Computed values

gaseous CrCp(OH), name: (cyclopentadienyl)(hydroxo)chromium
functional: ωB97M-V without VV10//ωB97X-D3(BJ)
remark: not checked against measurements
isotropic static electronic polarizability: 12.8 Å^3